| Crystal | Symmetry | Case | Theory | Remark | Result |
|---|---|---|---|---|---|
| HfPd$_{8}$ | #139 | - | PBEsol | - | lowest optical phonon frequency at Γ (imaginary shown as negative) 113.2 1/cm |
| KNiRhCl$_{6}$ | #162 | - | r2SCAN+rVV10 | - | mean atomic volume 24.6 Å³/atom |
| ScNiAl$_{2}$ | #63 | under uniaxial strain of +1.2% in the [100] direction | r2SCAN | - | a 4.034 Å; cell length b 9.494 Å; cell parameter along the c axis 6.616 Å; density 4.131 g/cm^3; average nearest-neighbor distance ⟨d$_{NN}$⟩ 2.461 Å; shortest center-to-vertex distance in the Ni coordination polyhedron 2.410 Å |
| MgZnSSe | Pm | +1.6% biaxial strain in the (001) plane, other dimensions held | PBEsol | - | lowest optical phonon frequency at Γ (imaginary shown as negative) 63.69 1/cm; ⟨ε$_{∞}$⟩ 5.516; zero-frequency electronic refractive index (directional average) 2.349 |
| C$_{4}$H$_{2}$N$_{10}$O$_{7}$ | #7 | pressurized to 3 GPa | HSE06+D3(BJ) | doubtful: the cell isn't fully relaxed | conduction-band effective mass 5.08 m0 |
| Nb$_{2}$MoRu$_{4}$Ag | #123 | -1% equibiaxial strain in (001) | r2SCAN | - | a 4.329 Å; cell parameter along the c axis 6.543 Å; density 10.75 g/cm^3; average nearest-neighbor distance ⟨d$_{NN}$⟩ 2.691 Å; shortest center-to-vertex distance in the Mo coordination polyhedron 2.668 Å; longest Mo bond length in the first coordination shell 2.668 Å |
| VSnSe$_{3}$Te | #6 | - | r2SCAN+D3(BJ) | - | theoretical bandgap energy 0.00 eV |
| MoMnCrO6 | P312 | - | SCAN+rVV10 | not the ground state | mean density of states in a window of roughly ±0.2 eV centred on E$_{F}$ 0.206 states/eV per atom; spin polarization P close to the Fermi level 99.66 %; maximum spin magnetic moment on a single atom 3.276 μB |
| Mn$_{2}$C | #140 | - | MS1 | - | mean density of states in a window of roughly ±0.2 eV centred on E$_{F}$ 0.801 states/eV per atom; spin polarization P close to the Fermi level 18.19 %; maximum spin magnetic moment on a single atom 1.203 μB |
| CaLaAg$_{2}$Pb$_{2}$ | #164 | - | MACE-MPA-0 (machine-learned potential) | without LO-TO splitting | highest optical phonon frequency at Γ 148 1/cm |
| KGaSnS4 | I-4 | - | SevenNet-l3i5 (machine-learned potential) | - | Hill shear modulus 8.30 GPa; modulus of elasticity (Hill average) 21.58 GPa; stiffness matrix element C11 37.11 GPa; stiffness matrix element C12 11.90 GPa; stiffness matrix element C13 12.87 GPa; stiffness matrix element C33 20.01 GPa |
| CdGa$_{4}$P$_{4}$S | #160 | - | r2SCAN | - | E$_{form}$ -0.56 eV per atom |